Simulation summary

Task: estimate the DFT-HSE06 result for N on O's site in Ba2ZrTiO6 (space group Fm-3m).
Answer: transition level above valence band (+3/+2) 1.07 eV, transition level below conduction band (+3/+2) 2.80 eV, transition level above valence band (0/-1) 1.59 eV and transition level below conduction band (0/-1) 2.27 eV

Q: What does r2SCAN+rVV10 with HSE06 band edges give for a Cr substitutional on Nb (Cr<sub>Nb</sub>) in Ag<sub>3</sub>NbSe<sub>2</sub>S<sub>2</sub> (space group Cmm2) (remark: further charges may be stable)?
A: The transition level above valence band (0/-1) is 0.68 eV and the transition level below conduction band (0/-1) is 1.60 eV.